DFT results

[HISS] Ir2RhTe3S6 (C2/m, No. 12) (remark: doubtful: the cell and its end members may not have kept one structure): RhTeS2–IrTeS2 mixing energy (R-3m endmembers as reference) = 0.600 meV per atom
[HISS] IrRh2Te3S6 (C2/m, No. 12) (remark: doubtful: the cell and its end members may not have kept one structure): RhTeS2–IrTeS2 mixing energy (R-3m endmembers as reference) = 0.475 meV per atom